Computed values

| crystal | system | method | result |
|---|---|---|---|
| second transition state in the aqueous cleavage of the Si-O bond of Si(OSi(OH)3)2F-OSi(OH)3 (a cluster model of SiO2) by F⁻ | 3 further explicit waters, etchant at 1 mol/L, associative path; at this point: Si-O breaks | ωB97M-V/SMD//B3LYP-D4 | Si-O Wiberg bond order (bond to the leaving group) 0.21; intrinsic atomic orbital charge on the central Si 2.02 e; intrinsic atomic orbital charge on the leaving O -1.02 e |
| the intermediate in the aqueous cleavage of the Si-O bond of Si(OH)3-OSiF3 (a cluster model of SiO2) by HF with H3O⁺ | 3 further explicit waters, etchant at 1 mol/L, its parts already together, associative path; at this point: adduct | ωB97M-V/SMD//B3LYP-D4 | Si-O Wiberg bond order (bond to the leaving group) 0.50; intrinsic atomic orbital charge on the central Si 1.94 e; intrinsic atomic orbital charge on the leaving O -1.04 e; Si-F Wiberg bond order (new bond) 0.51 |
| first transition state in the aqueous cleavage of the Si-O bond of Si(CH3)(OH)2-OH (a cluster model of a low-k organosilicate) by F⁻ | 3 further explicit waters, etchant at 1 mol/L, associative path; at this point: Si-F forms | ωB97M-V/SMD//B3LYP-D4 | Si-O Wiberg bond order (bond to the leaving group) 0.65; intrinsic atomic orbital charge on the central Si 1.82 e; intrinsic atomic orbital charge on the leaving O -0.90 e; Si-F Wiberg bond order (forming bond) 0.19 |
| TS2 (Si–O bond cleavage, SiO₂ model cluster Si(OH)₃-OSiH₃, aqueous F⁻ etchant) | 2 further explicit waters, etchant at 1 mol/L, associative path; at this point: Si-O breaks | ωB97M-V/SMD//B3LYP-D4 | Si-O Wiberg bond order (bond to the leaving group) 0.20; intrinsic atomic orbital charge on the central Si 1.94 e; intrinsic atomic orbital charge on the leaving O -1.04 e |
| the intermediate in the aqueous cleavage of the Si-O bond of SiH2(OH)-OSiH3 (a cluster model of hydrogen silsesquioxane) by F⁻ | 3 further explicit waters, etchant at 1 mol/L, associative path; at this point: adduct | ωB97M-V/SMD//B3LYP-D4 | Si-O Wiberg bond order (bond to the leaving group) 0.51; intrinsic atomic orbital charge on the central Si 1.40 e; intrinsic atomic orbital charge on the leaving O -1.02 e; Si-F Wiberg bond order (new bond) 0.44 |
| second transition state in the aqueous cleavage of the Si-O bond of Si(OH)3-OGa(OH)2(H2O) (a cluster model of a silicate of Ga) by HF2⁻ | 3 further explicit waters, etchant at 1 mol/L, associative path; at this point: 2 H transfers | ωB97M-V/SMD//B3LYP-D4 | Si-O Wiberg bond order (bond to the leaving group) 0.55; intrinsic atomic orbital charge on the central Si 1.90 e; intrinsic atomic orbital charge on the leaving O -0.96 e |
| second intermediate in the aqueous cleavage of the Si-O bond of Si(OSiH3)(OH)2-OSiH3 (a cluster model of SiO2) by water (helped by H3PO4) | 3 further explicit waters, etchant at 1 mol/L, associative path; at this point: adduct | ωB97M-V/SMD//B3LYP-D4 | Si-O Wiberg bond order (bond to the leaving group) 0.50; intrinsic atomic orbital charge on the central Si 1.86 e; intrinsic atomic orbital charge on the leaving O -0.99 e |
| third transition state in the aqueous cleavage of the Si-O bond of SiH-O at a corner of the cage Si4O6, whose other corners bear H (a cluster model of hydrogen silsesquioxane) by water (helped by H3PO4) | 3 further explicit waters, etchant at 1 mol/L, associative path; at this point: Si-O breaks | ωB97M-V/SMD//B3LYP-D4 | Si-O Wiberg bond order (bond to the leaving group) 0.56; intrinsic atomic orbital charge on the central Si 1.58 e; intrinsic atomic orbital charge on the leaving O -1.01 e |
| first transition state (TS1) in the aqueous reaction of F⁻ with Si(OH)F₂-OSiH₃ (SiO₂ model cluster, Si-O scission) | 1 further explicit water, etchant at 1 mol/L, associative path; at this point: Si-F forms | ωB97M-V/SMD//B3LYP-D4 | Si-O Wiberg bond order (bond to the leaving group) 0.75; intrinsic atomic orbital charge on the central Si 2.04 e; intrinsic atomic orbital charge on the leaving O -1.02 e; Si-F Wiberg bond order (forming bond) 0.10 |
| the second transition state in the aqueous cleavage of the Si-O bond of Si(OH)3-OAs(OH)2 (a cluster model of arsenic-doped oxide) by water (helped by H3PO4) | 3 further explicit waters, etchant at 1 mol/L, associative path; at this point: H transfer | ωB97M-V/SMD//B3LYP-D4 | Si-O Wiberg bond order (bond to the leaving group) 0.52; intrinsic atomic orbital charge on the central Si 1.87 e; intrinsic atomic orbital charge on the leaving O -0.85 e |
| the fifth transition state in the aqueous cleavage of the Si-O bond of SiF3-OSi(OH)3 (a cluster model of SiO2) by HF with H3PO4 | 3 further explicit waters, etchant at 1 mol/L, its parts already together, associative path; at this point: Si-O breaks | ωB97M-V/SMD//B3LYP-D4 | Si-O Wiberg bond order (bond to the leaving group) 0.13; intrinsic atomic orbital charge on the central Si 2.02 e; intrinsic atomic orbital charge on the leaving O -0.88 e |
| second transition state in the aqueous cleavage of the Si-O bond of Si(OSiH3)2(OH)-OSiH3 (a cluster model of SiO2) by OH⁻ with N(CH3)4⁺ | 3 further explicit waters, etchant at 1 mol/L, its parts already together, associative path; at this point: Si-O breaks | ωB97M-V/SMD//B3LYP-D4 | Si-O Wiberg bond order (bond to the leaving group) 0.22; intrinsic atomic orbital charge on the central Si 1.88 e; intrinsic atomic orbital charge on the leaving O -1.03 e |